LiScTe2 (P-3m1)
functional: r²SCAN+D3(BJ)-ATM
computed band gap: 0.8 eV

NbTaSi (I4/mmm)
functional: HSE06 hybrid DFT
computed band gap: 0.0 eV

SbSO (No. 139)
functional: AM05
computed band gap: 0.0 eV

TiSi$_3$C$_4$ (No. 156), +2.4% uniaxial deformation along [0001]
functional: HSE06 hybrid DFT
computed band gap: 1.5 eV

Pd$_5$Sn (No. 12)
functional: HSE12s
computed band gap: 0.0 eV

Ca$_2$Au$_2$AsP (No. 8)
functional: r2SCAN meta-GGA
computed band gap: 0.0 eV

HfNbRuZn (No. 139), +1.12% [001]/[110] shear strain
functional: HISS
computed band gap: 0.0 eV

SrPb3Se4 (Cmmm)
functional: HSE06 hybrid DFT
computed band gap: 1.2 eV